Calculated properties

With r2SCAN, we obtain for U2Sb [Pnma] a density ρ of 13.11 g/cm³, an E_hull (compound itself excluded from the hull) of 126 meV/atom, an atomization energy per atom of 4.85 eV per atom and a Fermi-level density of states of 1.24 per eV per atom.
With r2SCAN, we obtain for LuPtP [P-62m] a formation energy from the elements of -1.33 eV per atom.
With r2SCAN, we obtain for GdPd2Si [Pnma] a density ρ of 9.28 g/cm³, an E_hull (compound itself excluded from the hull) of -18 meV/atom, an atomization energy per atom of 5.18 eV per atom and a Fermi-level density of states of 0.40 per eV per atom.
Calculations on NiRh2Te4 [Fd-3m] with PBE yield a volume of 23.3 Å3/atom.
Calculations on molybdenum(III) chloride (MoCl3) [Pmmn] with r2SCAN yield a density ρ of 3.14 g/cm³, an E_hull (compound itself excluded from the hull) of -75 meV/atom and an atomization energy per atom of 3.59 eV per atom. As measured, MoCl3 (monoclinic) has a density of 3.74 g/cm³ (298 K).
With PBEsol, we obtain for γ′-TiCo3 (remark: metallic, and in good metals electrons carry most of the heat) an average sound velocity vm of 4.01 km/s, a maximum sound velocity over all directions of 7.38 km/s, a speed of the slowest acoustic mode in its slowest direction of 2.71 km/s, a Zac (polycrystalline) of 57.4 MRayl and a Cahill–Watson–Pohl κL,min at T = 300 K of 1.28 W/m-K.
With r2SCAN, we obtain for SrGe(BO3)2 [R-3] a formation energy from the elements of -2.59 eV per atom.
With r2SCAN, we obtain for LuAgSe2 [R3m] a formation energy from the elements of -1.32 eV per atom.
Calculations on YbAl2Si2 [P-3m1] with r2SCAN yield a formation energy from the elements of -0.40 eV per atom.
With r2SCAN, we obtain for CsSn2O3F3 [F222] a formation energy from the elements of -2.29 eV per atom.
Calculations on Ce2Be10C7 [I4/mmm] with PBE yield a calculated energy gap of 0.00 eV.
With r²SCAN+rVV10, we obtain for CsTaS3 [Cmc21] a volume of 27.9 Å3/atom.